Relaxed structures from a DFT study of these cases:
- a regular As-As bond with added 2 H near the interface of Al2O3 on As-terminated GaAs(001)
- a regular As-As bond near the interface of Al2O3 on As-terminated GaAs(001)

They can include metastable forms and reference structures, such as a clean host or a free molecule. Learned potentials proposed many of the starting structures, and made any amorphous part.

A periodic cell (Al56As56Ga48H6O78, charge +1, net moment 1 μB), relaxed in HSE06:
244
Lattice="11.3358 0 0 0 11.3358 0 -0.0883 -0.3394 31.3893" pbc="T T T"
As 9.623 3.464 0.022
As 3.622 3.505 0.259
As 1.098 6.501 0.25
As 7.561 7.335 0.297
As 0.866 0.403 0.374
H 0.035 5.452 0.526
As 10.34 10.036 0.549
As 4.86 10.159 0.74
As 6.56 0.581 0.913
Ga 8.588 5.292 1.372
Ga 11.169 2.531 1.605
Ga 5.385 2.682 1.741
Ga 2.71 5.273 1.67
Ga 0.041 8.071 1.787
Ga 5.905 8.179 1.865
Ga 2.756 11.026 1.878
Ga 8.58 10.943 2.068
As 7.081 3.982 2.98
As 4.241 6.742 3.026
As 1.323 3.857 3.135
As 9.844 6.685 3.103
As 1.441 9.486 3.234
As 4.13 1.172 3.271
As 9.943 1.171 3.275
As 7.147 9.543 3.438
Ga 5.655 5.333 4.476
Ga 11.277 5.302 4.539
Ga 8.414 2.58 4.554
Ga 2.876 8.075 4.596
Ga 0.004 10.979 4.613
Ga 5.61 11.044 4.643
Ga 2.713 2.55 4.668
Ga 8.554 8.049 4.702
As 7.056 1.126 6.008
As 9.859 3.932 6.008
As 4.229 3.96 5.982
As 1.402 6.688 5.983
As 7.03 6.688 6.03
As 4.224 9.562 6.017
As 9.94 9.557 6.041
As 1.37 1.065 6.066
Ga 5.624 2.53 7.407
Ga 11.263 2.494 7.434
Ga 2.815 5.327 7.442
Ga 0.028 8.135 7.416
Ga 5.65 8.159 7.433
Ga 2.814 10.98 7.442
Ga 8.481 11.002 7.41
Ga 8.461 5.31 7.451
As 4.235 1.087 8.83
As 1.377 3.901 8.848
As 9.906 6.746 8.824
As 7.068 9.585 8.846
As 9.87 1.075 8.87
As 7.044 3.901 8.861
As 4.223 6.759 8.866
As 1.41 9.551 8.852
Ga 8.501 8.155 10.243
Ga -0.021 10.964 10.236
Ga 2.802 2.477 10.251
Ga 8.439 2.487 10.287
Ga 5.653 5.341 10.259
Ga 11.298 5.334 10.257
Ga 2.814 8.168 10.296
Ga 5.655 11.025 10.255
As 1.394 1.031 11.655
As 7.053 1.071 11.738
As 4.236 3.913 11.651
As 9.837 3.953 11.677
As 1.384 6.736 11.7
As 7.09 6.744 11.682
As 4.231 9.623 11.683
As 9.903 9.563 11.676
Ga 11.249 2.458 12.964
Ga 5.7 8.224 13.032
Ga 5.624 2.534 13.113
Ga 2.831 5.311 13.073
Ga 11.294 8.148 13.11
Ga 2.825 11.015 13.142
Ga 8.505 10.962 13.113
Ga 8.447 5.34 13.185
As 1.396 3.779 14.356
As 4.313 6.776 14.425
As 9.935 1.072 14.466
As 7.097 9.539 14.542
As 1.383 9.558 14.534
As 4.203 1.167 14.566
As 7.007 3.912 14.632
As 9.886 6.777 14.617
Ga 0.019 5.181 15.731
Ga 2.867 8.133 15.828
Ga 5.759 11.13 15.837
Ga 8.414 2.329 15.919
Ga 2.726 2.548 16.028
Ga 5.481 5.313 16.013
Ga 0.04 11.043 15.951
Ga 8.541 8.247 16.126
As 1.958 6.096 16.987
As 9.899 3.845 17.172
As 4.303 9.648 17.167
As 9.515 10.181 17.18
As 3.694 4.379 17.443
H 5.405 8.632 17.383
As 1.453 0.985 17.479
As 7.037 1.048 17.527
As 7.049 6.689 17.538
H 5.926 2.134 17.625
H 10.811 2.975 18.011
H 1.426 6.399 18.365
Al 8.651 5.276 18.687
Al 10.018 9.84 19.447
Al 4.261 10.23 19.534
O 9.76 6.101 19.748
Al 6.393 7.394 19.789
O 10.895 8.331 19.967
O 5.318 0.283 20.094
O 5.077 8.72 20.135
O 8.381 10.115 20.148
O 2.554 10.322 20.073
O 8.234 4.289 20.158
O 2.728 1.991 20.277
O 2.238 7.473 20.256
Al 7.264 0.107 20.377
Al 1.455 0.588 20.393
O 5.489 3.237 20.437
Al 1.188 9.075 20.395
O 0.054 10.654 20.427
O 5.131 6.238 20.484
O 8.257 1.583 20.584
Al 4.442 1.788 20.595
O 0.238 1.98 20.622
O 0.363 4.622 20.634
Al 7.254 3.051 20.843
O 2.848 4.675 20.844
Al 1.556 5.9 20.834
Al 3.939 7.523 20.761
O 7.764 7.723 20.834
Al 1.541 3.26 20.988
Al 9.907 4.756 20.993
Al 9.613 7.424 20.968
Al 4.598 4.679 21.167
Al 9.982 1.655 21.331
Al 7.877 9.218 21.909
O 9.688 3.264 22.102
O 9.748 6.054 22.22
O 9.621 8.905 22.166
O 1.084 9.057 22.168
O 7.215 10.907 22.164
O 1.772 0.624 22.271
O 4.403 1.688 22.358
Al 10.952 10.126 22.407
O 10.152 0.397 22.521
O 1.313 6.361 22.54
O 3.757 7.689 22.486
O 7.014 2.896 22.61
O 1.47 3.436 22.911
O 4.856 4.506 22.875
O 4.136 10.231 22.886
Al 3.4 0.378 23.023
Al 2.065 7.905 23.044
O 6.674 8.519 23.186
Al 4.931 8.812 23.282
Al 5.448 2.597 23.465
Al 8.563 3.054 23.456
Al 1.338 1.782 23.586
Al 1.302 5.051 23.742
Al 7.524 0.217 23.796
Al 9.531 5.928 23.951
O 11.228 10.334 24.203
O 8.646 1.538 24.256
O 6.017 0.932 24.377
O 8.475 4.507 24.386
O 2.734 1.108 24.496
O 8.747 7.394 24.473
Al 10.06 0.4 24.569
O -0.031 1.795 24.634
Al 4.601 5.044 24.611
O 2.761 5.594 24.603
O 8.673 10.404 24.581
O 11.095 5.358 24.683
O 2.054 8.484 24.69
Al 6.728 7.668 24.842
O 4.954 3.309 24.965
O 6.276 5.936 25.034
O 4.925 8.257 24.953
Al 9.114 8.878 25.368
Al 0.78 9.518 25.426
Al 3.477 9.006 25.828
Al 7.486 4.895 25.857
O 4.247 10.6 25.931
Al 5.606 0.366 26.012
Al 2.859 0.541 26.193
O 7.567 8.516 26.279
O 10.728 8.746 26.304
Al -0.013 1.975 26.423
Al 2.74 6.025 26.397
O 1.927 10.334 26.414
O 10.314 0.499 26.513
O 4.154 5.03 26.49
Al 10.824 5.117 26.531
O 8.983 5.616 26.61
Al 4.733 3.379 26.742
O 4.456 1.509 26.844
O 1.718 1.867 26.82
O 6.987 0.054 26.929
O 10.611 3.456 26.982
O 6.55 3.83 26.973
O 1.149 5.601 26.972
O 3.174 7.676 26.976
Al 7.71 8.393 28.005
Al 11.115 8.671 28.127
Al 10.334 0.297 28.284
O 3.765 3.148 28.423
Al 8.828 5.649 28.389
O 7.416 6.728 28.49
Al 6.944 0.125 28.644
Al 1.741 2.355 28.567
O 10.554 5.511 28.626
O 9.404 8.59 28.628
O 11.218 1.756 28.708
Al 6.81 3.567 28.746
O 1.046 7.612 28.689
O 0.198 10.326 28.671
Al 4.45 1.39 28.753
Al 2.965 7.702 28.769
O 8.475 4.025 28.884
Al 1.055 5.731 28.91
O 5.144 -0.248 28.99
O 6.238 1.923 28.991
O 8.804 0.001 29.113
O 2.669 0.883 29.068
Al 10.554 3.522 29.055
O 1.068 3.886 29.14
O 2.917 5.892 29.077
O 7.109 9.532 29.226
O 4.841 7.787 29.3
O 5.664 4.856 29.412
O 2.946 9.423 29.381
Al 3.908 4.483 29.638
Al 1.756 10.74 29.556
Al 6.107 6.568 29.747
Al 4.76 9.543 29.742
Al 8.796 9.719 29.966
H 6.844 0.415 30.846

A periodic cell (Al56As56Ga48H6O78), relaxed in HSE06:
244
Lattice="11.3358 0 0 0 11.3358 0 -0.0883 -0.3394 31.3893" pbc="T T T"
As 9.622 3.475 0.032
As 3.624 3.525 0.262
As 1.105 6.516 0.255
As 7.55 7.335 0.305
As 0.862 0.403 0.378
H 0.041 5.463 0.516
As 10.331 10.04 0.551
As 4.856 10.165 0.743
As 6.556 0.59 0.917
Ga 8.579 5.296 1.387
Ga 11.162 2.54 1.619
Ga 2.705 5.281 1.684
Ga 5.377 2.688 1.753
Ga 0.035 8.073 1.797
Ga 5.896 8.182 1.874
Ga 2.75 11.027 1.888
Ga 8.573 10.95 2.075
As 7.073 3.985 2.998
As 4.233 6.748 3.044
As 9.837 6.689 3.117
As 1.317 3.863 3.15
As 1.432 9.491 3.248
As 4.122 1.174 3.282
As 9.936 1.175 3.287
As 7.14 9.548 3.447
Ga 5.646 5.337 4.498
Ga 8.407 2.583 4.576
Ga 11.268 5.305 4.561
Ga 2.866 8.079 4.618
Ga -0.005 10.983 4.633
Ga 2.706 2.553 4.687
Ga 8.544 8.054 4.719
Ga 5.603 11.046 4.663
As 7.048 1.129 6.029
As 9.85 3.936 6.032
As 4.22 3.964 6.002
As 1.392 6.693 6.004
As 7.021 6.693 6.049
As 4.215 9.566 6.039
As 1.361 1.069 6.085
As 9.929 9.561 6.06
Ga 5.614 2.533 7.435
Ga 0.015 8.138 7.444
Ga 8.471 11.004 7.44
Ga 11.254 2.495 7.465
Ga 2.803 5.33 7.471
Ga 8.448 5.314 7.481
Ga 5.64 8.161 7.463
Ga 2.803 10.984 7.47
As 4.223 1.092 8.854
As 9.86 1.076 8.9
As 1.367 3.903 8.877
As 7.029 3.905 8.889
As 4.211 6.76 8.894
As 9.893 6.751 8.851
As 1.397 9.555 8.876
As 7.058 9.587 8.874
Ga 2.794 2.48 10.291
Ga 8.428 2.492 10.322
Ga 5.635 5.34 10.303
Ga 11.281 5.334 10.292
Ga 2.799 8.171 10.329
Ga 8.49 8.159 10.286
Ga 5.643 11.03 10.287
Ga 11.303 10.963 10.279
As 1.384 1.037 11.69
As 4.222 3.909 11.7
As 9.823 3.954 11.71
As 1.369 6.736 11.726
As 7.079 6.742 11.715
As 4.216 9.63 11.707
As 9.894 9.561 11.721
As 7.039 1.075 11.765
Ga 11.238 2.462 13.011
Ga 2.796 5.305 13.119
Ga 5.681 8.227 13.06
Ga 5.625 2.532 13.174
Ga 8.429 5.336 13.239
Ga 11.281 8.129 13.163
Ga 2.814 11.019 13.185
Ga 8.498 10.982 13.155
As 1.333 3.816 14.414
As 4.29 6.779 14.44
As 9.889 1.118 14.512
As 4.184 1.176 14.617
As 7.083 9.547 14.557
As 1.364 9.564 14.565
As 7.009 3.9 14.692
As 9.885 6.744 14.666
Ga 11.197 5.059 15.9
Ga 2.832 8.11 15.857
Ga -0.009 11.062 15.945
Ga 5.754 11.128 15.877
Ga 2.687 2.584 16.05
Ga 5.475 5.328 16.029
Ga 8.514 2.461 16.087
Ga 8.516 8.215 16.127
As 1.899 6.079 16.992
As 4.356 9.561 17.17
As 9.493 10.153 17.171
H 2.561 -0.067 17.282
H 5.457 8.542 17.348
As 1.454 0.951 17.505
As 10.142 3.583 17.495
As 3.675 4.402 17.453
As 7.081 6.64 17.54
As 7.052 1.032 17.563
H 5.931 2.098 17.724
H 1.462 6.425 18.396
Al 8.735 5.187 18.602
Al 10.034 9.835 19.425
Al 4.273 10.205 19.515
O 9.753 6.106 19.711
Al 6.417 7.366 19.771
O 10.917 8.33 19.955
O 2.562 10.321 20.046
O 5.297 0.27 20.081
O 5.1 8.708 20.142
O 8.405 10.119 20.137
O 8.206 4.325 20.162
Al 7.276 0.12 20.29
Al 1.451 0.604 20.348
O 2.732 2.004 20.264
O 2.257 7.484 20.259
O 5.485 3.227 20.429
Al 1.206 9.081 20.381
O 0.058 10.655 20.419
O 5.146 6.224 20.48
O 8.262 1.594 20.574
Al 4.441 1.777 20.578
O 0.25 1.986 20.636
O 0.367 4.638 20.639
Al 7.255 3.061 20.822
O 2.849 4.686 20.834
Al 1.557 5.912 20.817
Al 3.961 7.512 20.753
O 7.772 7.731 20.822
Al 9.897 4.758 20.944
Al 9.614 7.418 20.933
Al 1.539 3.272 20.96
Al 4.598 4.669 21.148
Al 9.982 1.667 21.305
Al 7.891 9.238 21.868
O 9.69 3.272 22.084
O 9.631 8.908 22.148
O 7.212 10.918 22.122
O 1.778 0.617 22.25
O 9.754 6.055 22.191
O 1.099 9.069 22.156
O 4.405 1.681 22.347
Al 10.96 10.134 22.373
O 10.153 0.405 22.506
O 1.325 6.374 22.53
O 3.777 7.682 22.481
O 7.011 2.902 22.597
O 1.483 3.44 22.897
O 4.851 4.498 22.863
O 4.122 10.221 22.915
Al 3.396 0.375 23.005
Al 2.082 7.917 23.023
O 6.691 8.53 23.176
Al 4.948 8.81 23.267
Al 5.446 2.602 23.444
Al 8.564 3.061 23.428
Al 1.34 1.783 23.548
Al 1.311 5.054 23.714
Al 7.523 0.223 23.751
Al 9.54 5.929 23.913
O 8.644 1.545 24.234
O 11.224 10.334 24.182
O 6.021 0.929 24.362
O 8.487 4.51 24.373
Al 10.057 0.405 24.525
O 2.729 1.111 24.48
O 8.758 7.389 24.463
O -0.028 1.797 24.604
Al 4.604 5.042 24.594
O 2.765 5.589 24.594
O 8.67 10.414 24.559
O 11.101 5.358 24.662
O 2.062 8.483 24.677
Al 6.743 7.67 24.823
O 4.94 8.256 24.943
O 4.966 3.31 24.956
O 6.284 5.937 25.021
Al 9.123 8.887 25.338
Al 0.785 9.523 25.399
Al 7.496 4.896 25.839
Al 3.488 9.004 25.806
O 4.248 10.6 25.932
Al 5.61 0.365 25.993
Al 2.858 0.541 26.173
O 7.583 8.518 26.266
O 10.734 8.754 26.287
Al -0.008 1.982 26.381
Al 2.741 6.026 26.38
O 1.922 10.339 26.398
O 10.317 0.515 26.502
O 4.156 5.032 26.481
Al 10.828 5.113 26.498
O 8.993 5.611 26.606
Al 4.74 3.381 26.729
O 4.458 1.511 26.832
O 1.713 1.862 26.816
O 6.982 0.053 26.925
O 10.628 3.456 26.97
O 6.559 3.837 26.964
O 1.147 5.609 26.961
O 3.177 7.678 26.962
Al 7.724 8.4 27.991
Al 11.124 8.685 28.104
Al 10.339 0.316 28.27
O 3.781 3.152 28.416
Al 8.835 5.647 28.383
O 7.431 6.737 28.49
Al 6.944 0.128 28.638
Al 1.723 2.35 28.562
O 10.557 5.506 28.643
O 9.417 8.602 28.617
Al 4.451 1.395 28.738
O 11.216 1.766 28.733
Al 6.812 3.572 28.735
O 1.047 7.619 28.675
O 0.2 10.34 28.663
Al 2.966 7.708 28.755
O 8.478 4.023 28.881
Al 1.056 5.737 28.894
O 5.144 -0.243 28.994
O 6.241 1.926 28.982
O 8.81 0.015 29.102
O 2.668 0.891 29.069
Al 10.56 3.533 29.064
O 1.077 3.892 29.136
O 2.918 5.899 29.069
O 7.122 9.538 29.216
O 4.844 7.796 29.294
O 5.669 4.865 29.402
O 2.942 9.427 29.377
Al 3.911 4.489 29.627
Al 1.753 10.747 29.556
Al 6.113 6.577 29.741
Al 4.751 9.55 29.744
Al 8.809 9.734 29.95
H 6.84 0.429 30.85
